Task: estimate the HSE06 result for an O vacancy in the interfacial region between Al2O3 and the As-terminated GaAs(001) substrate (2.2 Å deep in a-Al2O3 from interface 1 (top As-terminated (001) surface of GaAs), 4-fold Al-coordinated site) (remark: one site in one model; a metastable level; a nearby site is lower; a lower state of another sort isn't counted; includes a wider rearrangement of the stack; not converged with the cell's size; a lower structure may be missing; this method missed its lab check; includes rebonding).
Answer: vertical level above valence band of GaAs (charge +2 to +1) 1.22 eV, relaxation energy after the vertical transition (charge +2 to +1) 0.97 eV and mass-weighted displacement ΔQ between the charge states (+2/+1) 9.2 amu^½ Å